formula, case, theory, remark, anharmonic frequency (Morse estimate) [cm-1]
α-cristobalite SiO2(101) with 4.9 single silanols per nm², "band of the O-H stretch of weakly hydrogen-bonded OH bonded to Si (the higher in wavenumber of 2 such; 2 modes per cell) at the reacting site before the step Hf-O-H* + HfCl4 → Hf-O-HfCl3* + HCl (earlier: HfCl4 binds at O-H and loses Cl as HCl, then H2O replaces the grafted group's Cl with OH, releasing HCl (three times)), 1.6 nm² cell", r²SCAN+rVV10, such values missed their lab check in r2SCAN+rVV10; rough for a hydrogen-bonded group, 3571